DFT results

AlGa3O6 in Cm; MACE-MPA-0 (machine-learned potential); ΔE_mix vs. C2/m Ga2O3 and C2/m Al2O3: 1.060 meV/atom
HfWO4 in P4/mmm, (101) surface, 5.8 Å film; GGA-PBE; work function Φ: 3.82 eV